Calculated properties

Compound, Case, Functional, Result
Cr2NbSe6, "neutral selenium vacancy defect (VSe) (next to 2 Cr and 1 Nb) in a sheet, 27-atom supercell", hybrid DFT (HSE06), largest spin moment on one atom 3.022 μB
InCuAu3, "film with its surfaces parallel to the (100) planes, film thickness ~8 Å, plane indexed on the ordered lattice, Sn replacing the outermost In atoms", vdW-DF3-opt1, work function 4.84 eV